First-principles data

crystal & space group & system & functional & remark & substitution energy [eV] \\
\hline
MgZnO2 & Cm & Se substituting for O (site 1 of 8), 1 in 16 & SevenNet-0+D3(BJ) (machine-learned potential) & - & 4.74 \\
Cs2PdC2 & P-3m1 & B substituting for C, 1 in 12 & DFT-r2SCAN & doubtful & 1.59 \\